Simulation summary

Within r2SCAN+rVV10, the etch step (*Si)(*SiF)2SiF + F2(g) → (*SiF)2SiF2 + *SiF (F2 breaking the Si-Si back bond) on fluorine-terminated silicon (110) with one Si-F bond per top-layer atom (1.25 nm² supercell) is found to have a ZPE correction to ΔE_rxn (product relative to separated reactants) of 0.07 eV.